DFT results

When RbBr2Cl (Pmc21) is calculated with r2SCAN+rVV10 with independent particles and HSE06's gap, where absorption reaches 1 per μm (remark: by direct transitions alone, 0.22 eV above the indirect gap), the photon energy at which absorption reaches 1 per μm is 3.36 eV.
We ran r2SCAN on NaAg3O2 (Ibam, no. 72) and found that its mean electron effective mass is 1.03 electron masses.
When RbAgHfTe3 (P2_1/m, no. 11) is calculated with r2SCAN+rVV10, the density-of-states mass of the electrons is 1.19 mₑ, the electron mass in the lightest direction is 0.26 mₑ, the electron mass in the heaviest direction is 21.67 mₑ, the electrons' distance to the next band at their edge is 0.36 eV, the density-of-states mass of the holes is 0.79 mₑ and the hole mass in the lightest direction is 0.18 mₑ.
We ran r2SCAN+rVV10 on NbVO2(PO4)2 (P4/n, no. 85) and found that its formation energy is -2.6 eV per atom.
We ran r2SCAN on KPtSi (P4/nmm, no. 129) and found that its volume is 24 Å³ per atom.
We ran r2SCAN on YMgHgCd (F-43m, no. 216) and found that its volume is 23 Å³ per atom.
When beta-Pb3(PO4)2 (R-3m, no. 166) is calculated with r2SCAN, of the electrons alone, at long wavelengths, the birefringence is 0.026 and the refractive index is 2.080. As measured, Pb3(PO4)2 (C2/c) has a refractive index of 1.97.
When SnMoO4 (P2_13, no. 198) is calculated with HSE06, the computed band gap is 3.8 eV.
When SrSnGeSe4 (Cc) is calculated with r2SCAN+rVV10, the density is 5.11 g/cm³, the energy above competing phases is 14 meV/atom and the cohesive energy is 3.85 eV/atom.
We ran r2SCAN on HgBe3Te4 (I-42m, no. 121) (remark: without LO-TO splitting) and found that its highest zone-center phonon frequency is 486 cm⁻¹.
We ran PBEsol on LuAgCdSe3 (Imm2, no. 44) and found that its formation energy is -0.9 eV per atom.
We ran optB86b-vdW on Li4Bi2Te (Fmmm) and found that its computed band gap is 0.0 eV.
When BaAuSnBi (Cmcm, no. 63) is calculated with r2SCAN, the net magnetic moment is 0.0 μB per atom.
We ran Boltzmann equation in r2SCAN+rVV10 on rock salt PbPo (temperature: 300) and found that its mean lattice thermal conductivity in r2SCAN with dispersion forces at 300 K is 1.77 W/(m K), its lattice thermal conductivity in its worst direction at 300 K by the Boltzmann equation in r2SCAN is 1.77 W/(m K), its ratio of the best direction's lattice thermal conductivity to the worst's at 300 K by the Boltzmann equation in r2SCAN is 1.00, its mean width of the phonons, as a share of their frequency, at 300 K by the Boltzmann equation in r2SCAN is 6.5 % and its share of the lattice thermal conductivity that is tunnelling between modes at 300 K by the Boltzmann equation in r2SCAN is 6 %.
When fluorite-type RhH2 is calculated with r2SCAN, the formation energy is 0.0 eV per atom.
When K3Rh(OH)6 (R-3c, no. 167) is calculated with r2SCAN+rVV10, the volume is 11 Å³ per atom.
When KAgMgTe2 (I-4m2, no. 119) is calculated with r2SCAN+rVV10, the density is 4.68 g/cm³, the energy above competing phases is -11 meV/atom and the cohesive energy is 3.06 eV/atom.
When Ca4GeSeS4 (I4, no. 79) is calculated with HSE06, the net magnetic moment is 0.0 μB per atom.
We ran r2SCAN+rVV10 fit to orders on NiAs-type MnTe (transition: Néel) and found that its Curie-Weiss temperature by the fit to orders is -802 K, its magnon bandwidth by the fit to orders is 63 meV and its magnon speed by the fit to orders is 31.0 km/s. In experiments on it, the Curie-Weiss temperature is -690 K (hexagonal, polycrystal, magnetic susceptibility).
When YSeBr (Pmmn, no. 59) is calculated with r2SCAN+D4, the net magnetic moment is 0.0 μB per atom.
We ran DD-r2SCANH with spin-orbit coupling on TlBrO3 (R3m, no. 160) and found that its computed band gap is 5.8 eV.
When Hg2SnF4 (I4/m, no. 87) is calculated with r2SCAN+rVV10, the density is 7.78 g/cm³, the energy above competing phases is 164 meV/atom and the cohesive energy is 2.98 eV/atom.
When La2SiO4I2 (P2_1/c, no. 14) is calculated with r2SCAN+D4, the lowest optical vibration at Γ is 10 cm⁻¹, the highest vibration at Γ, with the longitudinal shift is 1016 cm⁻¹ and the least principal static permittivity is 6.59.
When GaSiAsS (P-6m2) is calculated with r2SCAN+rVV10, the density is 3.80 g/cm³, the energy above competing phases is 70 meV/atom and the cohesive energy is 3.93 eV/atom.